In4GaBi5 (R3m), +0.75% biaxial strain in the (0001) plane; PET-MAD-S 1.6 (machine-learned potential); mean atomic volume: 37.6 Å3/atom
HfTiB2 (Pmc21, #26), biaxially strained by -4.5% in the (001) plane; PBEsol; lattice constant a: 2.981 angstrom; cell length b: 4.524 angstrom; unit-cell edge length c: 6.444 angstrom; density: 9.476 g cm⁻³; nearest-neighbor distance averaged over all atoms: 2.071 angstrom; minimum distance from Hf to its nearest neighbors: 2.398 angstrom